ordered Na0.5Li0.5NbS2 (space group P-3m1)
functional: r²SCAN
lowest zone-center optical phonon frequency (negative if imaginary): 57.44 cm⁻¹

ScBiSb2Se2Te4 (space group Pm)
functional: HSE06+D3(BJ)
ΔE_f: -0.59 eV atom⁻¹

ordered EuS0.25Te0.75 (space group C2/m)
functional: r²SCAN
magnetic moment: 3.50 Bohr magnetons per atom

Li2LaRhO4 (space group P2/m)
functional: SevenNet-l3i5 (machine-learned potential)
lowest zone-center optical phonon frequency (negative if imaginary): -205.7 cm⁻¹

MgAsO3 (space group R-3)
functional: r²SCAN
ΔE_f: -1.78 eV atom⁻¹

SrMgAl4 (space group P6/mmm), -2% uniaxial deformation along [11-20]
functional: SCAN
density of states within about 0.2 eV of the Fermi energy: 0.419 states/eV per atom

TiRu4Pt (space group F-43m)
functional: PBEsol+DMFT
maximum long-time d-shell magnetic moment in the paramagnetic phase: 0.289 Bohr magnetons
maximum equal-time d-shell moment: 1.594 Bohr magnetons
quasiparticle mass enhancement 1/Z: 1.305

ordered Mg0.4Zn0.6O (space group R-3m)
functional: BLYP
remark: doubtful: it includes the strain energy of another functional's geometry
ΔE_f: -2.06 eV atom⁻¹

MgZr3O (space group Pm-3m)
functional: MACE-MPA-0 (machine-learned potential)
modulus of rigidity (Hill average): 59.46 GPa
polycrystalline Young's modulus (Hill): 152.6 GPa
elastic stiffness coefficient c11: 189.8 GPa
elastic stiffness coefficient c12: 81.18 GPa
elastic stiffness coefficient c44: 63.16 GPa
Voigt-Reuss-Hill Poisson ratio ν_VRH: 0.283

BaCaCuIn (space group R3m)
functional: r²SCAN+rVV10
average volume per atom: 34.6 A^3/atom

epsilon-Ag3Sn (space group Pmmn), +2% biaxial strain in the (001) plane
functional: LDA
remark: doubtful
E_strained − E_unstrained: 5.573 meV per atom

BaCrF6 (space group R-3m), P = 4 GPa
functional: GGA-PBEsol
magnetic moment: 0.25 Bohr magnetons per atom

rutile-type RuO2, under +2.25% shear between [100] and [001]
functional: r²SCAN
electron-phonon coupling constant λ: 0.616
electronic mean free path at T = 300 K: 5.392 nm

CuZrP2 (space group P4/nmm)
functional: LDA
average volume per atom: 14.4 A^3/atom

NiSn (space group Cmcm)
functional: optB88-vdW
remark: doubtful: it includes the strain energy of another functional's geometry
ΔE_f: -0.15 eV atom⁻¹
experimental value: NiSn (phase not stated): formation enthalpy = -62.7 kJ/mol (298 K)

Ba2Au (space group P-3m1), +3% shear strain between [11-20] and [0001]
functional: vdW-DF2
remark: without LO-TO splitting
ω_max(Γ): 80 cm⁻¹

W2IrPt (space group I4/mmm)
functional: MACE-MPA-0 (machine-learned potential)
remark: without LO-TO splitting
ω_max(Γ): 156 cm⁻¹

Nb3CuAu2Zn6 (space group Cmmm), -3.6% uniaxial deformation along [010]
functional: HISS+SOC
density of states within about 0.4 eV of the Fermi energy: 0.305 states/eV per atom
stress along the uniaxial loading direction (positive for tension): -3.078 GPa

MgCd2PClI2 (space group Pm), keeping the MgCd2AsClI2 lattice
functional: HSE06
calculated band gap: 2.43 eV

ordered Sn0.5Ge0.5S2 (space group I-4), under biaxial strain of +4.5% in the (100) plane, other dimensions fixed
functional: PET-OMAD-S (machine-learned potential)
remark: without LO-TO splitting
ω_max(Γ): 372 cm⁻¹

Ti2ZnN (space group P6_3/mmc)
functional: r²SCAN+SOC
average volume per atom: 13.0 A^3/atom

ZrCu3 (space group P6_3/mmc)
functional: HSE06
average volume per atom: 14.8 A^3/atom

NiAuSn2 (space group P-3m1)
functional: LDA
ΔE_f: -0.31 eV atom⁻¹

Re2MoS5Se (space group Cm)
functional: PET-OMAD-S+D3(BJ) (machine-learned potential)
modulus of rigidity (Hill average): 44.81 GPa
polycrystalline Young's modulus (Hill): 111.9 GPa
Voigt-Reuss-Hill Poisson ratio ν_VRH: 0.248

PbSiGe2 (space group C2/m), +1% uniaxial strain along [010]
functional: optPBE-vdW
density of states within about 0.2 eV of the Fermi energy: 0.076 states/eV per atom

Ba2SrRuSe6 (space group I4/m)
functional: HSE06
largest atomic spin magnetic moment: 0.002 Bohr magnetons

WNb4 (space group P-1)
functional: BEEF-vdW
density of states within about 0.4 eV of the Fermi energy: 1.221 states/eV per atom

ReB2 (space group R-3m), +1.6% biaxial strain in the (10-10) plane, other dimensions held
functional: GGA-PBEsol
lowest zone-center optical phonon frequency (negative if imaginary): 79.13 cm⁻¹

HgZn2CdSSe3 (space group Cm), +0.75% biaxial strain in the (001) plane
functional: GGA-PBEsol
E_strained − E_unstrained: 0.637 meV per atom
⟨σ_∥⟩ (tension positive): 0.557 GPa

MgPbSn2Te4 (space group P2/m)
functional: r²SCAN
average volume per atom: 31.7 A^3/atom

GaClBr2 (space group P1)
functional: PET-MAD-S 1.6+D3(BJ) (machine-learned potential)
lowest zone-center optical phonon frequency (negative if imaginary): 70.75 cm⁻¹

FeC2N2S2 (space group C2/m), +0.75% uniaxial strain along [100]
functional: r²SCAN+rVV10
remark: not the ground state; without LO-TO splitting
ω_max(Γ): 2152 cm⁻¹